Simulation summary

elementary step *Al(acac)I → *AlI + *acac over Al/Sc-terminated Al$_{3}$Sc(111), acac: acetylacetonate by r²SCAN+rVV10//rev-vdW-DF2 (remark: the same calculation in rev-vdW-DF2 missed its lab check; DFT didn't follow the whole path) => barrier height from the adsorbed reactant to the transition state 1.22 eV
dissociation of adsorbed H$_{2}$ into 2 adsorbed H atoms on Rh(211) by r²SCAN+rVV10//rev-vdW-DF2 (remark: the same calculation in rev-vdW-DF2 missed its lab check; it probably has a faster way to split; the slab's lower magnetic state isn't used) => barrier height from the adsorbed reactant to the transition state 0.00 eV, apparent activation barrier, referenced to the gas-phase reactant -0.76 eV
carbon-depositing step CC(C)NH$_{2}$* → CCNH$_{2}$* + C* on the (0001) face of cobalt by RPBE//rev-vdW-DF2 => barrier height from the adsorbed reactant to the transition state 1.22 eV
*Ni(CH$_{3}$C(O)CHC(CH$_{2}$)O)(acac) → *Ni(acac) + *CH$_{3}$C(O)CHC(CH$_{2}$)O over NiSi(111) (Ni/Si termination, acac = acetylacetonate), acac: acetylacetonate by optB88-vdW//rev-vdW-DF2 (remark: the same calculation in rev-vdW-DF2 missed its lab check; close to its periodic image, so may depend on the cell's size; the surface itself rearranges; the barrier may be too low, as DFT didn't follow the whole path) => barrier height from the adsorbed reactant to the transition state 0.64 eV
bond scission of adsorbed CH$_{3}$CH(CH$_{3}$)O that gives CH$_{3}$C(CH$_{3}$)O* and H* on copper (111) by RPBE//rev-vdW-DF2 => barrier height from the adsorbed reactant to the transition state 1.15 eV
scission of surface-bound CH$_{3}$CH into surface-bound CH$_{3}$ and CH on Ir(211) by optB88-vdW//rev-vdW-DF2 (remark: the same calculation in rev-vdW-DF2 missed its lab check) => barrier height from the adsorbed reactant to the transition state 1.02 eV
bond scission of adsorbed PFO that gives PF* and O* on molybdenum (110) by rev-vdW-DF2 (remark: this method missed its lab check) => barrier height from the adsorbed reactant to the transition state 0.42 eV
bond scission of adsorbed CH$_{2}$CH$_{2}$CH$_{2}$C that gives CHCH$_{2}$CH$_{2}$C* and H* on ruthenium (0001) by RPBE//rev-vdW-DF2 => barrier height from the adsorbed reactant to the transition state 0.44 eV
the reaction CH3NCH* → CH3N* + CH* on Si-terminated C49-TiSi2(021) (axes a < c < b) by RPBE//rev-vdW-DF2 => barrier height from the adsorbed reactant to the transition state 0.91 eV
the reaction MoN(CO)* → Mo(CO)* + N* on Mo/N-terminated β-Mo2N(001) by RPBE//rev-vdW-DF2 (remark: the saddle has no imaginary mode on a rigid slab) => barrier height from the adsorbed reactant to the transition state 0.98 eV
dissociation of CH$_{3}$Cl* into CH$_{3}$* and Cl* on the Si-terminated TiSi(210) surface (lattice parameters b < c < a) by r²SCAN+rVV10//rev-vdW-DF2 (remark: the same calculation in rev-vdW-DF2 missed its lab check) => barrier height from the adsorbed reactant to the transition state 1.01 eV, apparent activation barrier, referenced to the gas-phase reactant 0.24 eV
the reaction CCN* → CN* + C* on Si-terminated CoSi2(111) by r²SCAN+rVV10//rev-vdW-DF2 (remark: the same calculation in rev-vdW-DF2 missed its lab check) => barrier height from the adsorbed reactant to the transition state 1.04 eV
the reaction NiCp(NO)* → Ni(cyclo[CCHCHCHCH])(NO)* + H* on Ni(111) by rev-vdW-DF2 (remark: this method missed its lab check) => barrier height from the adsorbed reactant to the transition state 0.76 eV, apparent activation barrier, referenced to the gas-phase reactant -1.41 eV
the reaction SiBrI* → SiBr* + I* on Si-terminated TaSi2(10-12) by rev-vdW-DF2 (remark: this method missed its lab check) => barrier height from the adsorbed reactant to the transition state 0.02 eV
reaction SiF* → F* + Si* on Si/Ti-terminated Ti5Si3(0001) by optB88-vdW//rev-vdW-DF2 (remark: the same calculation in rev-vdW-DF2 missed its lab check; the program warned about an electronic state) => barrier height from the adsorbed reactant to the transition state 0.13 eV
reaction Ru(acac)(CO)2* → Ru(CO)2* + acac* on Ru/Si-terminated CsCl-type RuSi(110), acac: acetylacetonate by RPBE//rev-vdW-DF2 (remark: the saddle is mainly another motion than the bond's breaking) => barrier height from the adsorbed reactant to the transition state 1.36 eV